DFT results

formula; system; theory; remark; initial-state ΔBE(Zn 1s) vs. the Zn mean in the defect-free film [eV]; initial-state Zn 1s core-level binding energy shift relative to the same atom in the defect-free structure [eV]
amorphous In-Ga-Zn oxide (In:Ga:Zn = 4:2:3); "Zn atom (bonded to 4 O; to 5 O without the defect; 2.67 Å from the defect) at interstitial H (charge +1; as a hydroxyl; nearest metals Zn at 2.3 Å, In at 2.4 Å, Ga at 2.5 Å, Zn at 2.7 Å and In at 3.0 Å)"; r²SCAN; "not checked against measurements; a learned potential made the glass; includes a lasting rearrangement of the glass; without the cell's charged background, about 0.2 eV higher per unit of positive charge; with the core hole its sign may differ"; 0.10; -0.18
a-InGaZnO4 at a low density of 5.53 g/cm³; "Zn atom (neighbours O at 1.90, 1.94 and 2.23 Å; H at 1.60 Å; nearest metal Zn at 2.84 Å; 1.6 Å from the defect) at interstitial H (charge -1; as H on metal; nearest metals Zn at 1.6 Å, Zn at 2.0 Å, Zn at 2.6 Å, Ga at 3.1 Å and Ga at 3.2 Å)"; r²SCAN; "not checked against measurements; a learned potential made the glass; usually not the lowest form at this charge; without the cell's charged background, about 0.2 eV higher per unit of positive charge; with the core hole its sign may differ"; 0.01; -1.04